Within DFT (LDA), FePd6Mn (P4/mmm) is found to have a density of states within about 0.2 eV of the Fermi level of 0.764 states/eV per atom, a spin polarisation near the Fermi level of -6.15 % and a largest spin moment on one atom of 3.742 μB.

Within DFT-r2SCAN, Hf2VW3 (P4/mmm) (lattice parameters set to Ta2VW3 values) is found to have a mean distance to the nearest neighbour of 2.718 Å and a mean distance from the Hf site to its 14 nearest neighbours of 2.968 Å.

InAlTe2 (I4/mcm) (initial symmetry I4/mcm) was studied in DFT-PBEsol, where its reflectance at 589 nm equals 48.17 %, its refractive index at 589 nm equals 5.170, its extinction coefficient at 589 nm equals 1.355, its refractive index at 193 nm equals 1.030 and its extinction coefficient at 193 nm equals 2.371.

CI4 (I-42m) (uniaxial strain ε = -0.8% along [110]) was studied in rev-vdW-DF2, where its volume equals 35.7 Å³/atom.

InVO4 (I41/a) ([100]–[001] shear strain: +1.5%) was studied in DFT-PBEsol (remark: doubtful), where its hole mass (harmonic mean over directions) equals 1.857 m_e.

hawleyite (CdS) ([110]–[001] shear strain: +2.25%) was studied in DFT-HSE06, where its mean electron effective mass equals 0.17 m_e. Experiment gives unstrained CdS (wurtzite, P63mc) an electron mass of 0.21 m_e (300 K).

MgCr5Te8 (F-43m) was studied in DFT-PBEsol, where its volume equals 26.3 Å³/atom.

Gd2Zn2In (P4/mbm) (lattice parameters set to Gd2Cu2In values) was studied in HSE12s, where its net magnetic moment equals 3.07 μB/atom.

Within DFT-PBEsol, Rh2GeAs (Pmc21) (remark: without LO-TO splitting) is found to have a highest zone-center phonon frequency of 284 cm-1.

Within PET-OMat-S (machine-learned potential), Ti3VMoC5 (Cm) is found to have a formation energy of -0.65 eV/atom.

Within DFT-PBEsol, α-SrSiO3 (C2/c) (-1.5% biaxial strain in the (010) plane) is found to have a computed band gap of 4.67 eV.

FeAl2B2 (P4/mbm) was studied in DFT-HSE06 (remark: doubtful), where its formation energy equals -0.01 eV/atom.

Nb3W3Ga2 (R32) (+0.5% biaxial strain in the (11-20) plane) was studied in DFT-r2SCAN, where its lattice constant c equals 8.765 Å, its density equals 12.37 g/cm³, its mean distance to the nearest neighbour equals 2.604 Å, its shortest distance from W to its first shell of neighbours equals 2.528 Å and its longest distance from W to its first shell of neighbours equals 3.152 Å.

Ti4Ni2Si3Ge (Amm2) was studied in MACE-MPA-0 (machine-learned potential), where its shear modulus (Hill average) equals 85.51 GPa, its Young's modulus (Hill average) equals 218.1 GPa, its Poisson's ratio (Hill average) equals 0.275, its longitudinal speed of sound in a polycrystal equals 7.088 km/s, its transverse speed of sound in a polycrystal equals 3.948 km/s and its elastic Debye temperature equals 541.8 K.

Pt3PdCo4 (P4mm) (in the ferromagnetic phase) was studied in DFT (LDA), where its density of states within about 0.2 eV of the Fermi level equals 1.014 states/eV per atom, its spin polarisation near the Fermi level equals -46.88 % and its largest spin moment on one atom equals 1.819 μB.

Within DFT-r2SCAN, MgCd3Zn2S6 (P3m1) (-3% (11-20) biaxial strain, out-of-plane dimension fixed) (remark: doubtful: two programs disagree under PBEsol) is found to have an energy relative to the unstrained cell of 21.46 meV/atom.

LuFeNO (P4/mmm) was studied in PBEsol+DMFT, where its largest lasting moment of a d shell in the paramagnet equals 3.824 μB and its largest instantaneous moment of a d shell equals 3.853 μB.

Within EAM (force field), TaMoNiAl9 (R3) (remark: doubtful: it relaxed to a cell whose proportions differ from the given one's by over 8%; without LO-TO splitting) is found to have a highest zone-center phonon frequency of 293 cm-1.

Within DFT-HSE06, Ir2Ni (P-3m1) (+0.75% biaxial strain in the (11-20) plane) is found to have a computed band gap of 0.00 eV.

Within PET-OMat-S (machine-learned potential), YNiAl4Ga2 (R-3m) is found to have an elastic constant C44 of 34.50 GPa, a Poisson's ratio (Hill average) of 0.318, a longitudinal speed of sound in a polycrystal of 5.182 km/s, a transverse speed of sound in a polycrystal of 2.676 km/s and an elastic Debye temperature of 335.1 K.

La3Pt2N3P2 (I4/mmm) (lattice parameters set to La3Ni2N3P2 values) was studied in DFT-r2SCAN, where its mean distance to the nearest neighbour equals 2.104 Å and its mean distance from the Pt site to its 4 nearest neighbours equals 2.341 Å.

Within DFT-PBEsol, Sc3CoGa3Ge2 (P-62m) is found to have a volume of 16.3 Å³/atom.

Cs4Ag2PAs (Amm2) (-0.8% isotropic strain within the (100) plane) was studied in MS2, where its computed smallest direct gap equals 1.203 eV.

BaCaSbBr (R-3m) was studied in DD-r2SCANH, where its computed band gap equals 3.13 eV.